Simulation summary

r2SCAN meta-GGA run on Ni-Pd-Zn-Ga compound NiPdZnGa [P4mm] finished: L* (CIELAB colour) = 74, CIE 1976 a* coordinate = 4, colour coordinate b* = 10, colour coordinate C* (CIELAB) = 10
r2SCAN+U run on Ba2YFeO6 [Fm-3m] finished: barium electric field gradient (Vzz) = 0.059 ×10²¹ V/m², EFG asymmetry (Ba) = 0.00, absolute value of eQV_zz/h at the barium nucleus = 0.339 MHz, highest Ba NQR frequency = 0.169 MHz, yttrium electric field gradient (Vzz) = -0.012 ×10²¹ V/m², EFG asymmetry (Y) = 0.00
r2SCAN meta-GGA run on Pd-Pt-Au-Zn compound PdPtAuZn [P4mm] finished: NN Pd–Zn separation = 2.60 Å, NN Pt–Zn separation = 2.60 Å, NN Pd–Au separation = 2.84 Å
r2SCAN+rVV10 run on Ba2TiTe4 [P21/m] finished: computed bandgap = 1.43 eV
r2SCAN+rVV10 run on ordered LaTe2Se0.5S0.5 [Amm2] finished: B0 = 48 GPa
r2SCAN meta-GGA run on SrVHO2 [P4/mmm] finished: K/G = 1.41, longitudinal speed of sound = 7.33 km s⁻¹, vt = 4.42 km s⁻¹, Debye sound velocity vD = 4.89 km s⁻¹, characteristic Debye temperature Θ = 649 K, κph,min = 1.8 W/m-K
r2SCAN+U run on ZnNi4O5 (zinc nickel oxide) [C2/m] finished: formation energy per atom = -1.30 eV atom⁻¹
r2SCAN meta-GGA run on Li2MnAlS4 (lithium manganese aluminum sulfide) [P2/m] finished: energy above the ground-state hull = 47 meV/atom, energy of cohesion = 4.00 eV atom⁻¹, ρ_calc = 2.89 g/cm³
r2SCAN+rVV10 run on PdO2 (palladium oxide) [R-3m] finished: average atomic basin volume of palladium from Bader analysis = 11.2 Å³, average atomic basin volume of oxygen from Bader analysis = 11.5 Å³
r2SCAN meta-GGA run on Rh-Pd-Sn compound Rh3PdSn4 [Pm] finished: plasma energy = 4.74 eV, Fermi velocity vF (rms) = 6.26 ×10⁵ m/s, interconnect figure of merit ρλ = 14.9 ×10⁻¹⁶ Ω m², lowest plasma frequency ωp = 3.04 eV, maximum plasma frequency = 5.92 eV, ρλ product along the best axis = 9.99 ×10⁻¹⁶ Ω m²
r2SCAN+U run on Mn(SeO3)2 [P21/c] finished: magnetic polarization J = 0.28 T
r2SCAN meta-GGA run on Pd2AlSn4 [R-3m] finished: 11 component of the elastic stiffness tensor in Voigt notation = 116 GPa, 12 component of the elastic stiffness tensor in Voigt notation = 78.6 GPa, 13 component of the elastic stiffness tensor in Voigt notation = 58.2 GPa, 33 component of the elastic stiffness tensor in Voigt notation = 147 GPa, 44 component of the elastic stiffness tensor in Voigt notation = 34.7 GPa, 14 component of the elastic stiffness tensor in Voigt notation = -0.8 GPa
r2SCAN meta-GGA run on Sr2RhPd3Sb4 (strontium rhodium palladium antimonide) [P-4m2] finished: real part of the relative permittivity at 633 nm = -5.1, imaginary part of the dielectric function at 633 nm = 9.0
r2SCAN shifted to the HSE06 gap run on AgS2O7 [P-1] finished: 589 nm refractive index for polarization 14° off the c-axis = 3.72, real part of the refractive index at 589 nm with the electric field 45° off the a axis = 1.66, refractive index at 589 nm for light polarized at 35° to b = 4.01
r2SCAN meta-GGA run on Sr2Al7Ge (strontium aluminum germanide) [P4mm] finished: mean Bader charge on strontium atoms = 1.35 e, mean Bader charge on aluminum atoms = -0.06 e, mean Bader charge on germanium atoms = -2.25 e
r2SCAN meta-GGA run on Mg2RhSn [P63/mmc] finished: NN Rh–Sn separation = 2.61 Å, NN Mg–Rh separation = 2.82 Å
HSE06 hybrid DFT run on BaSr2Po3 [P-3m1] finished: computed bandgap = 2.10 eV
r2SCAN meta-GGA run on Mg-Ru-In compound Mg12RuIn6 [R-3] finished: average volume per atom = 21.8 Å^3/atom
r2SCAN+rVV10 run on Y5GeSe5 [C2/m] (remark: metallic, and in good metals electrons carry most of the heat) finished: K/G = 1.52, longitudinal speed of sound = 4.88 km s⁻¹, vt = 2.89 km s⁻¹, Debye sound velocity vD = 3.20 km s⁻¹, characteristic Debye temperature Θ = 322 K, κph,min = 0.68 W/m-K
r2SCAN+rVV10 run on AgMgSn2Te4 (silver magnesium tin telluride) [P2/m] finished: maximum ρλ over the transport axes = 46.6 ×10⁻¹⁶ Ω m²
r2SCAN meta-GGA run on Zr6RhTe2 (zirconium rhodium telluride) [P-62m] finished: bare Drude plasma energy = 3.21 eV, smallest principal Drude plasma energy ħω_p = 1.82 eV, lowest bulk plasmon energy = 17.61 eV, fraction of incident sunlight absorbed by an opaque specimen = 42 %, visible light transmittance of a 10 nm film = 21 %, spectral extent of optical hyperbolicity = 0.06 eV
r2SCAN meta-GGA run on LaH(CN2) [P21/m] finished: mean Bader charge on lanthanum atoms = 2.08 e, mean Bader charge on carbon atoms = 1.74 e, mean Bader charge on nitrogen atoms = -1.61 e, mean Bader charge on hydrogen atoms = -0.60 e
r2SCAN meta-GGA run on MgHfZr2N (magnesium hafnium zirconium nitride) [P4/mmm] finished: magnesium electric field gradient (Vzz) = -0.16 ×10²¹ V/m², EFG asymmetry (Mg) = 0.00, absolute value of eQV_zz/h at the magnesium nucleus = 0.767 MHz, highest Mg NQR frequency = 0.230 MHz, hafnium electric field gradient (Vzz) = -42.2 ×10²¹ V/m², EFG asymmetry (Hf) = 0.00
r2SCAN meta-GGA run on Sr4Ag2Au5 [P2/m] finished: electron occupation of the 4d subshell per silver atom = 9.9, centroid of the occupied Ag 4d PDOS (EF = 0) = -5.05 eV, electron occupation of the 5d subshell per gold atom = 9.9, centroid of the occupied Au 5d PDOS (EF = 0) = -4.50 eV